Formula; Space group; System; Functional; Remark; Result
H diffusion along the Σ11 (332)[1-10] symmetric tilt grain boundary in bcc Mo; -; -; DFT (PBEsol); the same calculation in r2SCAN missed its lab check; "energy of the substitutional H above the most stable state of H there 1.70 eV; energy of the interstitial H above the most stable state of H there 0.00 eV"
monoclinic HfO2(001) on amorphous SiO2; -; "regular Si atom (as a self-trapping site) (charge +2; 0.6 Å into the amorphous SiO2 from the interface; nearest its centre are Si at 0.0 Å, O at 1.6 Å and O at 1.6 Å) in a stack"; PBEsol on HSE06 geometries; "atoms' shifts narrowly missed their lab check; one small model of the interface"; "initial-state Si 2p binding-energy shift caused by the defect (one atom 0.0 Å from the defect's centre) 1.34 eV; initial-state O 1s binding-energy shift caused by the defect (one atom 1.6 Å from the defect's centre, the 3rd highest in value of 3 sorts there) 0.75 eV; initial-state O 1s binding-energy shift caused by the defect (one atom 1.6 Å from the defect's centre, the 2nd highest in value of 3 sorts there) 0.82 eV; initial-state O 1s binding-energy shift caused by the defect (one atom 1.6 Å from the defect's centre, the highest in value of 3 sorts there) 0.91 eV; initial-state O 1s binding-energy shift caused by the defect (one atom 1.7 Å from the defect's centre) 3.80 eV; initial-state O 1s binding-energy shift caused by the defect (one atom 2.7 Å from the defect's centre) 3.59 eV"
rutile GeO2; P42/mnm; N on O's site next to a vacancy of O, charge 0, spin 1/2, about C2v symmetry, nucleus: Ge with 5 O at 1.83 to 1.87 Å, with the most spin; r²SCAN on HSE06 geometries; this charge is never the stable one; net spin on the atom (in its Voronoi cell) 0.184 electrons
Al3Hf; I4/mmm; freestanding nanowire (growth direction [100], diameter 0.62 nm), D0_22, 7-atom repeat unit (Al5Hf2), T = 300 K, axial transport; PBEsol + non-self-consistent spin-orbit coupling on rescaled r²SCAN geometries; "not checked against measurements; run without spin, though it may be magnetic"; "ballistic conductance 2.60 G₀; ballistic conductance per cross-sectional area 0.665 ×10¹⁵ S/m²; ratio to the bulk's ballistic conductance per area 1.29; ratio to the bulk's conductivity (at the same constant relaxation time) 0.697"